## BaLa2N2O2Sr (R3m), R3m atomic arrangement with 30% mixed pairs
optB88-vdW results
remark: doubtful: it includes the strain energy of another functional's geometry
E_rel (reference: R3m ordering, 40% unlike pairs): 49.31 meV per atom